{"compound": "LaMgGa intermetallic", "space_group": "P-62m", "system": "(11-20)-oriented surface", "method": "DFT-r2SCAN", "surface formation energy [J/m^2]": 1.04}
{"compound": "sodium tantalum vanadium oxide Na2Ta2V2O11", "space_group": "R-3m", "method": "r2SCAN+U", "mass density [g cm⁻³]": 4.89, "energy above the convex hull of competing phases [meV atom⁻¹]": 55}
{"compound": "sodium silver fluoride Na2Ag2F9", "space_group": "C2/m", "method": "DFT-r2SCAN", "remark": "the magnetic order is undecided", "net spin moment [μB/atom]": 0.00}
{"compound": "cesium lutetium zinc selenide CsLuZn3Se5", "space_group": "R3m", "method": "DFT-r2SCAN", "r2SCAN high-frequency relative permittivity": 5.91}